Relaxed structures from a DFT study of Be on Ga's site at the As core of the Frank partial of vacancy type in GaAs (F-43m)

They can include metastable forms and reference structures, such as a clean host or a free molecule. Learned potentials proposed many of the starting structures, and made any amorphous part.

The defect in the dipole's cell (As308BeGa307, net moment 0.8 μB), relaxed in r2SCAN:
616
Lattice="21.3215 -21.2769 -1.8854 20.0624 21.2769 1.9412 0 0 16.0337" pbc="T T T"
Ga 26.293 -11.049 0.026
As 26.293 -8.59 0.033
Ga 28.542 -7.628 0.003
As 33.082 -7.48 0.023
Ga 7.863 -6.637 0.043
Ga 35.276 -6.271 0.045
As 28.513 -5.218 0.022
Ga 24.011 -4.547 0.041
As 7.915 -4.168 0.032
Ga 30.558 -3.896 0.032
As 35.281 -3.741 0.048
Ga 10.277 -3.611 -0.033
Ga 3.351 -2.956 0.03
As 24.108 -2.112 0.039
Ga 29.547 -1.707 0.035
Ga 26.371 -1.225 0.022
As 3.495 -0.472 0.042
As 37.709 -0.357 0.049
As 19.104 -18.343 0.091
Ga 21.491 -17.581 0.094
As 21.582 -15.118 0.073
Ga 23.942 -14.342 0.06
Ga 16.945 -14.101 0.077
As 23.971 -11.878 0.051
As 17 -11.635 0.071
Ga 19.347 -10.948 0.066
Ga 12.429 -10.4 0.078
As 19.379 -8.497 0.063
As 12.446 -7.944 0.089
Ga 21.702 -7.756 0.053
Ga 14.815 -7.386 0.059
As 21.709 -5.31 0.054
As 14.847 -4.954 0.061
Ga 17.192 -4.321 0.067
Ga 37.638 -2.854 0.054
As 17.247 -1.901 0.09
Ga 19.563 -1.168 0.068
Ga 12.709 -0.591 0.088
Ga 14.959 2.13 0.215
As 12.602 1.743 0.841
Ga 9.509 7.562 1.747
As 14.011 7.709 1.791
As 7.379 6.184 1.933
As 9.546 10.021 1.873
As 16.3 11.014 1.942
Ga 11.721 11.293 1.869
Ga 27.472 -14.296 2.027
As 27.479 -11.794 2.039
Ga 29.697 -10.637 2.006
As 29.763 -8.172 2.03
Ga 25.153 -7.775 2.039
Ga 31.9 -6.814 2.03
As 25.151 -5.323 2.043
Ga 27.411 -4.398 2.025
As 31.892 -4.291 2.036
As 4.505 -3.834 2.032
Ga 6.894 -3.161 2.032
Ga 34.058 -2.941 2.045
As 27.731 -1.966 2.03
Ga 23.001 -1.248 2.047
As 7.174 -0.648 2.02
As 34.066 -0.309 2.04
Ga 4.812 0.319 2.02
Ga 31.877 0.99 2.03
As 22.991 1.179 2.044
Ga 25.298 1.953 2.031
As 4.97 2.819 2.009
As 32.155 3.475 2.021
Ga 7.378 3.611 2.01
Ga 34.54 4.032 2.024
As 25.301 4.36 2.022
As 18.535 4.529 2.044
Ga 27.646 4.928 2.019
Ga 20.822 5.307 2.026
As 34.65 6.519 2.013
As 27.723 7.361 2.004
As 20.84 7.745 1.991
Ga 30.102 7.866 2.007
Ga 23.154 8.481 1.996
Ga 16.273 8.564 1.955
As 30.123 10.324 1.999
As 23.185 10.924 1.981
Ga 25.524 11.606 1.988
Ga 18.599 11.859 1.962
As 25.561 14.053 1.977
As 18.633 14.317 1.954
Ga 20.972 15.102 1.965
As 21.042 17.562 1.958
As 22.679 -18.407 2.102
Ga 17.936 -17.491 2.094
As 25.124 -15.15 2.066
As 18.061 -15.012 2.081
Ga 20.424 -14.279 2.079
As 20.479 -11.814 2.069
As 13.546 -11.333 2.071
Ga 22.816 -11.049 2.056
Ga 15.899 -10.714 2.074
As 22.842 -8.59 2.054
As 15.922 -8.263 2.075
As 8.958 -7.564 2.054
Ga 18.27 -7.619 2.068
Ga 11.308 -6.958 2.064
As 18.294 -5.181 2.072
As 11.325 -4.474 2.069
Ga 20.61 -4.452 2.06
Ga 13.734 -4.107 2.067
As 20.693 -2.016 2.062
As 13.707 -1.713 2.073
Ga 16.083 -1.065 2.082
Ga 38.95 0.453 2.051
As 16.256 1.328 2.094
Ga 18.524 2.102 2.062
Ga 13.989 5.328 2.112
As 11.568 4.761 2.537
As 12.741 1.511 3.373
As 10.857 6.891 3.655
Ga 12.929 8.27 3.852
As 12.895 10.708 3.917
Ga 15.132 11.766 3.944
As 15.149 14.246 3.941
As 17.502 17.597 3.948
As 19.967 20.876 3.949
Ga 26.28 -11.049 4.043
As 26.284 -8.588 4.047
As 12.448 -7.933 4.045
Ga 28.517 -7.594 4.025
As 33.08 -7.477 4.042
As 28.5 -5.195 4.038
Ga 24.015 -4.549 4.049
Ga 30.559 -3.897 4.038
As 35.281 -3.74 4.049
Ga 3.352 -2.959 4.028
Ga 29.548 -1.707 4.02
Ga 26.374 -1.231 4.046
As 3.501 -0.475 4
Ga 1.162 0.396 3.995
As 30.536 0.493 4.038
Ga 35.36 0.514 4.036
As 26.402 1.149 4.044
Ga 21.862 2.021 4.049
Ga 15.031 2.137 4.02
As 8.552 2.616 4.044
As 35.615 3.047 4.032
Ga 3.75 3.65 3.994
As 28.736 4.117 4.042
As 21.914 4.454 4.037
Ga 31.123 4.48 4.037
Ga 24.22 5.194 4.042
Ga 17.427 5.355 4.046
As 31.209 6.939 4.017
Ga 33.574 7.483 4.02
As 24.269 7.623 4
As 17.421 7.784 3.973
Ga 26.609 8.277 3.987
Ga 19.718 8.587 3.991
As 26.641 10.711 3.986
As 19.744 11.035 3.973
Ga 29.014 11.253 4
Ga 22.07 11.796 3.982
As 22.118 14.253 3.972
Ga 24.471 14.97 3.982
Ga 17.465 15.127 3.954
Ga 19.87 18.398 3.957
As 19.106 -18.344 4.102
Ga 21.494 -17.584 4.107
As 21.582 -15.12 4.085
Ga 23.941 -14.346 4.074
Ga 16.944 -14.106 4.083
As 23.963 -11.881 4.063
As 17.001 -11.64 4.076
Ga 19.347 -10.949 4.073
Ga 12.436 -10.388 4.06
As 19.38 -8.498 4.071
Ga 21.704 -7.757 4.06
Ga 14.813 -7.366 4.085
Ga 7.857 -6.632 4.058
Ga 35.279 -6.269 4.055
As 21.713 -5.311 4.062
As 14.838 -4.928 4.094
Ga 17.189 -4.317 4.078
As 7.9 -4.159 4.062
Ga 37.638 -2.852 4.062
As 24.11 -2.115 4.053
As 17.247 -1.898 4.068
Ga 19.562 -1.161 4.056
Ga 12.707 -0.771 4.13
As 37.708 -0.355 4.053
Ga 8.244 0.116 4.147
As 19.562 1.268 4.092
As 15.159 4.533 4.072
Ga 10.268 -3.635 4.175
Ga 11.024 3.104 4.243
As 10.352 -1.216 4.814
Ga 28.617 1.826 4.799
Ga 9.569 7.312 5.776
As 9.602 9.865 5.831
As 7.352 6.142 5.901
As 13.989 7.536 5.926
Ga 11.691 11.295 5.918
Ga 27.499 -14.318 6.049
As 27.491 -11.811 6.037
Ga 29.722 -10.68 5.955
As 29.775 -8.2 6.004
Ga 31.893 -6.799 6.038
Ga 27.41 -4.39 6.046
As 31.89 -4.276 6.046
As 4.468 -3.849 6.041
As 27.753 -1.961 6.045
As 34.127 -0.338 6.049
Ga 4.664 0.338 6.03
Ga 31.936 0.87 6.04
Ga 25.225 1.913 6.038
As 4.951 2.819 6
As 32.152 3.412 6.03
Ga 7.376 3.598 6.016
Ga 34.525 4.022 6.035
As 25.342 4.342 6.028
Ga 27.671 5.062 6.024
Ga 20.805 5.296 6.041
As 34.648 6.511 6.026
As 27.708 7.459 6.012
As 20.849 7.738 5.994
Ga 30.104 7.886 6.015
Ga 16.249 8.514 5.978
Ga 23.161 8.482 6.001
As 30.131 10.339 6.007
As 23.186 10.924 5.989
As 16.282 10.979 5.96
Ga 25.53 11.587 5.996
Ga 18.589 11.842 5.974
As 25.561 14.04 5.989
As 18.626 14.305 5.963
Ga 20.967 15.095 5.971
As 21.041 17.558 5.962
As 22.69 -18.407 6.115
Ga 17.934 -17.49 6.102
As 25.139 -15.151 6.077
As 18.059 -15.01 6.09
Ga 20.421 -14.278 6.087
As 20.477 -11.813 6.078
As 13.536 -11.313 6.077
Ga 22.813 -11.047 6.068
Ga 15.897 -10.727 6.079
As 22.841 -8.588 6.065
As 15.924 -8.282 6.076
Ga 25.151 -7.77 6.052
As 8.972 -7.57 6.061
Ga 18.268 -7.623 6.076
Ga 11.357 -7.087 6.077
As 25.152 -5.318 6.055
As 18.29 -5.187 6.079
As 11.41 -4.659 6.083
Ga 20.605 -4.458 6.066
Ga 13.745 -4.002 6.099
Ga 6.835 -3.165 6.064
Ga 34.073 -2.953 6.054
As 20.664 -2.024 6.068
As 13.854 -1.558 6.139
Ga 22.977 -1.258 6.054
Ga 16.203 -1.018 6.086
As 6.923 -0.636 6.083
Ga 38.959 0.452 6.059
As 22.946 1.168 6.051
As 16.05 1.387 6.129
Ga 18.386 2.116 6.079
As 18.505 4.54 6.069
Ga 13.899 5.086 6.069
As 12.101 3.453 6.379
As 10.382 -1.183 7.342
Ga 28.617 1.828 7.273
As 10.706 6.863 7.846
Ga 12.833 8.198 7.938
As 12.876 10.664 7.935
Ga 26.292 -11.049 8.046
Ga 28.542 -7.627 8.024
As 28.513 -5.217 8.039
As 7.915 -4.168 8.048
Ga 10.278 -3.613 7.984
Ga 3.352 -2.956 8.047
Ga 26.372 -1.225 8.037
Ga 8.332 0.209 7.964
Ga 1.159 0.398 8.035
As 30.534 0.494 8.039
As 26.403 1.154 8.033
As 8.584 2.821 8.047
As 35.615 3.044 8.039
Ga 3.77 3.65 8.006
As 28.736 4.123 8.012
As 21.92 4.453 8.04
Ga 31.124 4.482 8.018
Ga 24.224 5.193 8.014
As 31.209 6.941 8.018
Ga 33.57 7.497 8.024
As 24.264 7.623 8.012
As 17.443 7.783 7.984
Ga 26.605 8.274 8.032
Ga 19.737 8.584 7.992
As 26.637 10.708 8.012
As 19.747 11.032 7.981
Ga 29.009 11.251 8.009
Ga 15.115 11.754 7.957
Ga 22.071 11.793 7.99
As 15.143 14.241 7.952
As 22.109 14.247 7.98
Ga 24.458 14.959 7.987
Ga 17.463 15.126 7.963
As 17.503 17.598 7.955
Ga 19.877 18.401 7.965
As 19.993 20.88 7.956
As 19.104 -18.343 8.108
Ga 21.492 -17.581 8.111
As 21.584 -15.118 8.09
Ga 23.944 -14.342 8.079
Ga 16.945 -14.101 8.094
As 23.971 -11.878 8.068
As 17.001 -11.635 8.087
Ga 19.347 -10.948 8.082
Ga 12.429 -10.4 8.094
As 26.293 -8.59 8.05
As 19.379 -8.497 8.08
As 12.446 -7.944 8.106
Ga 21.702 -7.756 8.07
As 33.075 -7.464 8.05
Ga 14.814 -7.385 8.075
Ga 7.864 -6.637 8.06
Ga 35.278 -6.267 8.07
As 21.71 -5.31 8.07
As 14.847 -4.953 8.076
Ga 24.011 -4.547 8.058
Ga 17.191 -4.317 8.084
Ga 30.56 -3.898 8.054
As 35.281 -3.739 8.067
Ga 37.639 -2.853 8.072
As 24.109 -2.113 8.055
As 17.245 -1.896 8.106
Ga 29.548 -1.707 8.059
Ga 19.562 -1.167 8.084
Ga 12.703 -0.589 8.112
As 3.495 -0.471 8.059
As 37.71 -0.356 8.066
Ga 35.36 0.512 8.062
As 19.567 1.263 8.053
Ga 21.864 2.019 8.055
As 15.108 4.533 8.119
Ga 17.387 5.354 8.08
Ga 14.954 2.128 8.235
Ga 10.726 4.358 8.167
As 12.6 1.74 8.893
Ga 9.483 7.563 9.816
As 9.536 10.022 9.893
Ga 11.692 11.317 9.937
Ga 29.696 -10.637 10.039
As 29.762 -8.172 10.049
Ga 27.41 -4.397 10.042
As 4.504 -3.834 10.049
As 27.731 -1.966 10.047
As 7.171 -0.651 10.04
Ga 4.811 0.317 10.038
Ga 31.877 0.991 10.047
Ga 25.298 1.953 10.047
As 4.969 2.818 10.029
As 32.155 3.475 10.038
Ga 7.378 3.606 10.039
Ga 34.54 4.032 10.04
As 25.301 4.36 10.038
Ga 27.646 4.928 10.035
Ga 20.822 5.307 10.043
As 7.365 6.18 9.958
As 34.65 6.519 10.029
As 27.722 7.362 10.02
As 14.085 7.665 9.959
As 20.837 7.745 10.014
Ga 30.101 7.867 10.023
Ga 23.152 8.481 10.014
Ga 16.335 8.582 9.985
As 30.123 10.324 10.015
As 23.185 10.924 9.999
As 16.306 11.025 9.97
Ga 25.524 11.606 10.005
Ga 18.61 11.864 9.982
As 25.561 14.053 9.994
As 18.636 14.321 9.972
Ga 20.975 15.104 9.983
As 21.043 17.564 9.975
As 22.678 -18.408 10.119
Ga 17.936 -17.491 10.111
As 25.124 -15.15 10.087
As 18.061 -15.011 10.098
Ga 20.424 -14.279 10.095
Ga 27.47 -14.296 10.059
As 20.479 -11.814 10.085
As 27.478 -11.794 10.058
As 13.546 -11.333 10.087
Ga 22.816 -11.049 10.074
Ga 15.899 -10.714 10.09
As 22.842 -8.59 10.071
As 15.922 -8.263 10.09
Ga 25.153 -7.774 10.057
As 8.958 -7.564 10.072
Ga 18.27 -7.618 10.084
Ga 11.308 -6.958 10.08
Ga 31.899 -6.813 10.066
As 25.151 -5.323 10.059
As 18.295 -5.18 10.087
As 11.325 -4.475 10.086
Ga 20.61 -4.452 10.076
As 31.893 -4.289 10.059
Ga 13.734 -4.109 10.083
Ga 6.893 -3.164 10.051
Ga 34.058 -2.941 10.066
As 20.693 -2.016 10.078
As 13.708 -1.715 10.091
Ga 23.001 -1.247 10.063
Ga 16.083 -1.061 10.101
As 34.067 -0.309 10.058
Ga 38.95 0.453 10.068
As 22.991 1.179 10.06
As 16.252 1.333 10.117
Ga 18.523 2.1 10.079
As 18.534 4.528 10.064
Ga 13.993 5.27 10.148
As 11.568 4.75 10.565
As 12.746 1.505 11.413
As 10.856 6.881 11.695
As 12.894 10.704 11.949
Ga 28.517 -7.593 12.045
Ga 3.351 -2.96 12.045
Ga 29.545 -1.704 12.036
As 3.5 -0.476 12.018
Ga 1.161 0.395 12.013
As 35.615 3.047 12.049
Ga 3.748 3.65 12.014
As 31.209 6.939 12.033
Ga 33.574 7.483 12.036
As 24.269 7.623 12.018
As 17.42 7.786 12.02
Ga 12.922 8.26 11.98
Ga 26.609 8.277 12.004
Ga 19.719 8.587 12.02
As 26.641 10.711 12.003
As 19.745 11.035 11.994
Ga 29.015 11.253 12.016
Ga 15.13 11.764 11.977
Ga 22.07 11.796 12
As 15.149 14.245 11.962
As 22.118 14.253 11.99
Ga 24.471 14.969 12
Ga 17.464 15.127 11.974
As 17.501 17.597 11.965
Ga 19.87 18.398 11.974
As 19.967 20.876 11.965
As 19.105 -18.344 12.119
Ga 21.493 -17.584 12.124
As 21.581 -15.121 12.102
Ga 23.939 -14.346 12.093
Ga 16.943 -14.106 12.1
As 23.963 -11.881 12.081
As 17 -11.64 12.092
Ga 26.279 -11.049 12.063
Ga 19.347 -10.949 12.09
Ga 12.436 -10.388 12.077
As 26.284 -8.588 12.064
As 19.38 -8.498 12.087
As 12.448 -7.933 12.062
Ga 21.704 -7.757 12.077
As 33.087 -7.493 12.067
Ga 14.813 -7.367 12.1
Ga 7.857 -6.633 12.076
Ga 35.277 -6.273 12.079
As 21.713 -5.311 12.078
As 28.499 -5.194 12.055
As 14.839 -4.93 12.109
Ga 24.015 -4.549 12.066
Ga 17.19 -4.319 12.093
As 7.9 -4.161 12.08
Ga 30.557 -3.893 12.057
As 35.281 -3.743 12.067
Ga 37.637 -2.853 12.08
As 24.109 -2.114 12.069
As 17.249 -1.899 12.083
Ga 19.564 -1.162 12.072
Ga 26.373 -1.23 12.063
As 37.708 -0.355 12.07
As 30.536 0.494 12.055
Ga 35.36 0.514 12.054
As 26.402 1.15 12.061
As 19.564 1.267 12.108
Ga 21.863 2.021 12.065
Ga 15.036 2.139 12.054
As 8.555 2.615 12.07
As 28.736 4.118 12.059
As 15.158 4.534 12.123
As 21.914 4.454 12.054
Ga 31.123 4.48 12.054
Ga 24.22 5.194 12.058
Ga 17.425 5.356 12.065
Ga 10.268 -3.638 12.193
Ga 12.709 -0.782 12.15
Ga 8.245 0.115 12.165
Ga 11.03 3.095 12.283
As 10.352 -1.22 12.831
Ga 28.616 1.827 12.816
As 9.611 9.86 13.85
As 7.361 6.143 13.926
Ga 9.588 7.303 13.85
Ga 29.728 -10.682 13.971
As 29.777 -8.2 14.019
Ga 4.664 0.338 14.047
As 4.95 2.819 14.017
As 32.152 3.412 14.047
Ga 7.374 3.6 14.043
As 25.342 4.342 14.044
Ga 27.671 5.062 14.041
As 34.648 6.511 14.043
As 27.709 7.46 14.028
As 20.852 7.737 14.017
Ga 30.105 7.886 14.032
Ga 16.191 8.501 14.009
Ga 23.163 8.482 14.02
As 30.131 10.339 14.024
As 23.186 10.923 14.007
As 16.278 10.971 13.986
Ga 11.718 11.27 13.983
Ga 25.53 11.586 14.013
Ga 18.58 11.839 13.993
As 25.561 14.04 14.007
As 18.624 14.303 13.981
Ga 20.965 15.094 13.989
As 21.041 17.557 13.979
As 22.689 -18.407 14.132
Ga 17.934 -17.49 14.119
As 25.138 -15.151 14.094
As 18.058 -15.01 14.107
Ga 20.419 -14.278 14.104
Ga 27.5 -14.319 14.067
As 20.476 -11.813 14.095
As 27.494 -11.811 14.053
As 13.536 -11.313 14.094
Ga 22.813 -11.047 14.085
Ga 15.898 -10.727 14.096
As 22.84 -8.588 14.082
As 15.924 -8.282 14.093
Ga 25.15 -7.769 14.068
As 8.972 -7.571 14.078
Ga 18.268 -7.624 14.092
Ga 11.357 -7.088 14.094
Ga 31.897 -6.801 14.054
As 25.151 -5.318 14.072
As 18.291 -5.188 14.095
As 11.41 -4.66 14.1
Ga 20.606 -4.458 14.082
Ga 27.409 -4.389 14.063
As 31.891 -4.278 14.062
Ga 13.746 -4.009 14.116
As 4.468 -3.849 14.058
Ga 6.835 -3.163 14.082
Ga 34.073 -2.954 14.071
As 20.665 -2.024 14.085
As 27.751 -1.961 14.063
Ga 22.978 -1.258 14.071
Ga 16.206 -1.024 14.103
As 6.925 -0.634 14.103
As 34.127 -0.338 14.066
Ga 38.958 0.451 14.076
Ga 31.936 0.871 14.057
As 22.946 1.168 14.067
Ga 25.225 1.913 14.055
Ga 18.391 2.117 14.096
Ga 34.525 4.022 14.051
As 18.506 4.541 14.088
Ga 13.889 5.146 14.106
Ga 20.806 5.296 14.058
As 13.909 7.595 14.092
As 13.859 -1.566 14.155
As 16.059 1.38 14.151
As 12.096 3.491 14.418
Ga 28.616 1.829 15.289
As 10.384 -1.183 15.358
As 10.839 6.945 15.86
As 12.901 10.514 15.95
Ga 8.337 0.223 15.979
Ga 3.768 3.65 16.023
As 28.735 4.124 16.028
Ga 31.124 4.482 16.035
Ga 24.225 5.192 16.031
As 31.209 6.941 16.035
Ga 33.57 7.497 16.041
As 24.267 7.622 16.029
As 17.433 7.788 16
Be 12.856 8.212 15.955
Ga 26.607 8.274 16.049
Ga 19.726 8.583 16.009
As 26.637 10.707 16.029
As 19.745 11.031 15.997
Ga 29.009 11.25 16.026
Ga 15.065 11.72 15.973
Ga 22.068 11.792 16.007
As 15.138 14.219 15.968
As 22.109 14.247 15.997
Ga 24.457 14.959 16.004
Ga 17.453 15.116 15.98
As 17.501 17.592 15.972
Ga 19.874 18.398 15.981
As 19.991 20.877 15.973
Ga 1.158 0.397 16.051
As 30.534 0.494 16.055
Ga 35.36 0.512 16.078
As 26.403 1.154 16.05
As 19.569 1.262 16.071
Ga 21.866 2.019 16.072
As 8.6 2.836 16.061
As 35.615 3.044 16.056
As 15.109 4.533 16.137
As 21.922 4.452 16.057
Ga 17.382 5.361 16.096
Ga 10.719 4.471 16.164
